Simulation summary

compound	symmetry	case	functional	remark	result
InGaZnO4 (amorphous, low density, 5.24 g/cm³)	-	O atom (bonded to 2 In and 2 Zn; 3.36 Å from the defect) at an O vacancy with one H 3.7 Å away (charge -1; as H on metal; the missing O was bonded to 1 In and 2 Zn; the metals nearest to the vacant site are In at 1.7 Å, Zn at 1.8 Å, Zn at 1.9 Å, Zn at 2.5 Å and Zn at 3.2 Å)	HSE06 on r2SCAN geometries	such values missed their lab check; a learned potential made the glass; metals trap two of the electrons, and in HSE06 such forms are almost never as stable as charge +1	nuclear quadrupole coupling constant C_Q of ¹⁷O 1.98 MHz
OsSi	Pm-3m	free-standing 0.42 nm thick (110) film, 2 atomic layers, 300 K, current along [1-10]	PBEsol on rescaled r2SCAN geometries	not checked against measurements	width-normalized ballistic conductance at ΔEF = -0.2 eV 6.37 G₀/nm; width-normalized ballistic conductance at ΔEF = -0.1 eV 6.30 G₀/nm; width-normalized ballistic conductance at ΔEF = +0.1 eV 7.51 G₀/nm; width-normalized ballistic conductance at ΔEF = +0.2 eV 7.17 G₀/nm
an extra Ga atom in amorphous La2O3	-	charge +3, mean over cells	r²SCAN	not checked against measurements; a learned potential made the glass	migration barrier over 10 Å from the lowest-energy site 3.27 eV
indium gallium oxide (amorphous, 1 In per 5 Ga)	-	O atom (bonded to 3 Ga; to 2 Ga without the defect; 3.98 Å from the defect) at interstitial H (charge +1; as a hydroxyl; nearest metals Ga at 2.5 Å, Ga at 2.6 Å, In at 2.8 Å, Ga at 2.8 Å and Ga at 2.8 Å)	r²SCAN	such values missed their lab check; a learned potential made the glass; includes a lasting rearrangement of the glass	nuclear quadrupole coupling constant C_Q of ¹⁷O 5.18 MHz; electric field gradient asymmetry parameter 0.82
amorphous In-Ga-Zn oxide (In:Ga:Zn = 4:2:3)	-	12 O atoms (those within 4 Å of the defect) at an O vacancy (charge 0; the missing O was bonded to 2 In and 1 Zn; nearest metals In at 1.8 Å, Zn at 2.0 Å, In at 2.1 Å, In at 3.5 Å and Ga at 3.5 Å)	r²SCAN	not checked against measurements; a learned potential made the glass	average defect-induced change in the initial-state O 1s binding energy of the same atoms 0.02 eV
HCOOH adsorbed on bare Ti-terminated TiN(111)	-	intact molecule, surface coverage 1.08 nm^-2	r2SCAN+rVV10	this method missed its lab check; the slab's magnetism is unchecked; the slab's magnetism is probably much exaggerated; at best metastable, as a reacted form is lower in r2SCAN+rVV10	E_ads (negative for stable adsorption) -3.08 eV
hexagonal GeO2	-	substitutional P on the Ge site complexed with a vacancy on the O sublattice (P_Ge–V_O), charge -1, C1 symmetry, local vibrational mode: the 3rd highest of 7, mostly of atoms other than the defect's P, in a phonon gap	HSE06 at r2SCAN's lattice	its lab check passed, but had no case like this	harmonic vibrational frequency 690 cm^-1
periclase (MgO)	-	substitutional Li on the Mg site complexed with substitutional N on the O site (Li_Mg–N_O), charge 0, spin 1, about C2v symmetry, nucleus: Mg with 5 O at 2.03 to 2.12 Å and 1 N at 2.19 Å, 2.19 Å from the atom with the most spin, mean of 4 alike	HSE06	the isotropic part lacks core polarization	isotropic HFCC of magnesium-25 1.66 MHz; anisotropic ²⁵Mg hyperfine coupling constant b (A∥ = a + 2b) -0.53 MHz